Simulation summary

Q: What does vdW-DF-C09 give for tetragonal Pt3Ni [P4/mmm, No. 123] (uniaxial strain ε = +0.8% along [001])?
A: The calculated bandgap is 0.00 eV.

Task: estimate the GW (G0W0@r2SCAN) result for monoclinic ordered Cd0.125Hg0.375Mg0.5S0.25Se0.75 [Cm, No. 8] (uniaxial strain ε = -1% along [010]).
Answer: calculated bandgap 1.13 eV

Q: What does SCAN0 give for orthorhombic ZnGaF5 [Immm, No. 71] (uniaxial strain ε = +3% along [100])?
A: The calculated bandgap is 7.53 eV.

Q: What does HSE06 give for orthorhombic C3N [Cmmm, No. 65]?
A: The calculated bandgap is 0.00 eV.

Task: estimate the r²SCAN result for delta-Pd2Al3 (uniaxial strain ε = -1% along [1-100]).
Answer: calculated bandgap 0.00 eV

Task: estimate the HSE06 result for tetragonal PtZn3 [I4/mmm, No. 139].
Answer: calculated bandgap 0.00 eV

Q: What does r²SCAN give for tetragonal La2Pd3CuGa4 [P-4m2, No. 115] (-2.4% axial strain along [100] at fixed cross-section)?
A: The calculated bandgap is 0.00 eV.

Task: estimate the r2SCAN+rVV10 result for trigonal Mo2SnS6 [P-3m1, No. 164].
Answer: calculated bandgap 0.00 eV